DFT results

Compound, Space group, System, Functional, Remark, Result
Bi₂OS₂, No. 129, "C_S center (4-fold site), 25% C", optB88-vdW, "doubtful: the moment doesn't fit the electron count, so bands are partly filled on this k-mesh", theoretical energy of the lowest unoccupied state relative to the highest occupied state 0.000 eV
OsCs₂O₂Cl₄, No. 139, "S_Cl center, 6.25% S", PBEsol, -, theoretical energy of the lowest unoccupied state relative to the highest occupied state 0.546 eV
NiRuTa₂Si₂, No. 160, "neutral Siᵢ center, 24-atom cell", HSE06, doubtful: a label or description may not fit the structure that was computed, theoretical energy of the lowest unoccupied state relative to the highest occupied state 0.049 eV
Ga₃InSb₄, No. 156, "Cd_In center, 1 in 4", WC, -, theoretical energy of the lowest unoccupied state relative to the highest occupied state 0.000 eV
MoHfO₄, No. 141, "Cr_Mo center, 1 in 4", HSE06, -, theoretical energy of the lowest unoccupied state relative to the highest occupied state 1.468 eV; net μ_spin per cell 8 μB; largest atomic spin magnetic moment 2.268 μB
Ge15Si, Cm, "neutral Si-on-Ge antisite (site 14 of 15), 64-atom cell", PBEsol, doubtful: it relaxed to a cell whose proportions differ from the given one's by over 8%, theoretical energy of the lowest unoccupied state relative to the highest occupied state 0.000 eV
TlKTe₂, No. 140, "Pb_Tl center, 1 in 8", PBEsol, -, theoretical energy of the lowest unoccupied state relative to the highest occupied state 0.000 eV
Hg₅Cd₂Te₇, No. 119, "neutral Va_Hg center (site 3 of 3), 28-atom cell", TM, -, theoretical energy of the lowest unoccupied state relative to the highest occupied state 0.000 eV
AlCoMn₂, No. 216, "Ru_Co center, 1 in 8", r2SCAN, -, theoretical energy of the lowest unoccupied state relative to the highest occupied state 0.000 eV
Cu2ZnSiSe2Te2, Fmm2, "Sn substituting for Si, 1 in 4", PBEsol, -, theoretical energy of the lowest unoccupied state relative to the highest occupied state 0.000 eV
MgAgAs-type PtLuSb, -, "As_Sb center, 1 in 8", HSE06, -, theoretical energy of the lowest unoccupied state relative to the highest occupied state 0.100 eV
Sn₂Ge₅Si, No. 25, "Sb_Si center, 1 in 4", HSE06, -, theoretical energy of the lowest unoccupied state relative to the highest occupied state 0.000 eV
AlIn₃N₄, No. 156, "Sn_Al center (site 2 of 2), 12.5% Sn", r2SCAN, -, theoretical energy of the lowest unoccupied state relative to the highest occupied state 0.000 eV
antifluorite Mg₂Si, -, "Cl_Si center, 1 in 16", HSE06, -, theoretical energy of the lowest unoccupied state relative to the highest occupied state 0.000 eV
InTiHf₂N, No. 123, "neutral Hf_Ti center, 30-atom cell", TM, -, theoretical energy of the lowest unoccupied state relative to the highest occupied state 0.000 eV
CN, Pnnm, "B substituting for N, 1 in 16", r2SCAN, -, theoretical energy of the lowest unoccupied state relative to the highest occupied state 1.658 eV